Calculated properties

Ba2InAlO5 (space group P63/mmc, No. 194) was studied in DFT-r2SCAN, where its crystal density equals 5.61 g cm⁻³, its energy above the convex hull of competing phases equals 18 meV atom⁻¹ and its cohesive energy equals 5.48 eV/atom.
Within r2SCAN+U, BaY2NiO5 (space group Immm, No. 71) is found to have a crystal density of 6.11 g cm⁻³ and an energy above the convex hull of competing phases of 9 meV atom⁻¹.
LiMgNbO4 (space group P4322) was studied in DFT-r2SCAN, where its crystal density equals 4.00 g cm⁻³, its energy above the convex hull of competing phases equals 17 meV atom⁻¹ and its cohesive energy equals 5.85 eV/atom.
Within r2SCAN+rVV10, orthorhombic La2CuO4 is found to have a crystal density of 7.15 g cm⁻³, an energy above the convex hull of competing phases of 15 meV atom⁻¹ and a cohesive energy of 6.34 eV/atom. Experiment gives it a density of 7.03 g/cm³ (single crystal, annealed in N2).
CaZrP2 (space group R-3m) was studied in DFT-r2SCAN, where its crystal density equals 3.77 g cm⁻³, its energy above the convex hull of competing phases equals -62 meV atom⁻¹, its cohesive energy equals 5.12 eV/atom and its total density of states (TDOS) at E_F equals 0.11 per eV per atom.
La3SiBr3 (space group I4132) was studied in r2SCAN+rVV10, where its crystal density equals 5.05 g cm⁻³, its energy above the convex hull of competing phases equals -43 meV atom⁻¹, its cohesive energy equals 4.85 eV/atom and its total density of states (TDOS) at E_F equals 0.39 per eV per atom.
Within DFT-r2SCAN, Y2ZrN3 (space group I4/mmm) is found to have a crystal density of 6.31 g cm⁻³, an energy above the convex hull of competing phases of 33 meV atom⁻¹, a cohesive energy of 6.66 eV/atom and a total density of states (TDOS) at E_F of 0.18 per eV per atom.
Sc2Te3 (space group Fddd, No. 70) was studied in DFT-r2SCAN, where its crystal density equals 5.17 g cm⁻³, its energy above the convex hull of competing phases equals -52 meV atom⁻¹ and its cohesive energy equals 4.42 eV/atom. In experiments on Sc2Te3 (hexagonal), the density is 5.29 g/cm³ (298 K). In experiments on Sc2Te3 (phase not stated), the cohesive energy is 4.38 eV per atom (heats of formation).
Within DFT-HSE06, Rb3AgNb4(PO4)8 (space group P1, No. 1) is found to have a crystal density of 3.12 g cm⁻³ and an energy above the convex hull of competing phases of 7 meV atom⁻¹.
Y8C3O2 (space group C2/m, No. 12) was studied in r2SCAN+rVV10, where its crystal density equals 5.08 g cm⁻³, its energy above the convex hull of competing phases equals 35 meV atom⁻¹, its cohesive energy equals 6.19 eV/atom and its total density of states (TDOS) at E_F equals 0.47 per eV per atom.
ordered GeTe0.25Se0.75 (space group R3m, No. 160) was studied in r2SCAN+rVV10, where its crystal density equals 5.56 g cm⁻³, its energy above the convex hull of competing phases equals 65 meV atom⁻¹ and its cohesive energy equals 3.49 eV/atom.
AgZn2InS4 (space group I-4, No. 82) was studied in r2SCAN+rVV10, where its crystal density equals 4.63 g cm⁻³, its energy above the convex hull of competing phases equals 11 meV atom⁻¹ and its cohesive energy equals 3.44 eV/atom.
Within DFT-r2SCAN, YSb3Te6 (space group P21/m) is found to have a crystal density of 5.85 g cm⁻³, an energy above the convex hull of competing phases of 32 meV atom⁻¹ and a cohesive energy of 3.02 eV/atom.
Within DFT-r2SCAN, TiRu3O8 (space group Immm, No. 71) is found to have a crystal density of 6.28 g cm⁻³, an energy above the convex hull of competing phases of 43 meV atom⁻¹, a cohesive energy of 5.54 eV/atom and a total density of states (TDOS) at E_F of 0.21 per eV per atom.
PbSnS2 (space group Pmc21, No. 26) was studied in optB86b-vdW, where its crystal density equals 6.42 g cm⁻³ and its energy above the convex hull of competing phases equals 9 meV atom⁻¹. In experiments on PbSnS2 (teallite, GeS type, Pnma), the density is 6.501 g/cm³ (298 K, X-ray diffraction).
ordered Hg0.2Cd0.8S (space group R3m, No. 160) was studied in DFT-r2SCAN, where its crystal density equals 5.29 g cm⁻³, its energy above the convex hull of competing phases equals 10 meV atom⁻¹ and its cohesive energy equals 2.63 eV/atom. As measured, Hg0.2Cd0.8S (phase not stated) has a density of 5.492 g/cm³ (orthorhombic, X-ray density from lattice parameters).